MnCo2O3 (Imm2, No. 44) | r2SCAN+U | bulk modulus 134 GPa